First-principles data

When Pb/Al(100) (single adatom) is calculated with r2SCAN+rVV10, the d_TS(ad–Al), shortest, lowest-barrier hop is 2.76 angstrom, the saddle-point height over the outermost atom of the clean surface, lowest-energy hopping path is 2.20 angstrom and the absolute value of the Hirshfeld-projected spin moment on the adatom, easiest-hop TS is 0.00 μB.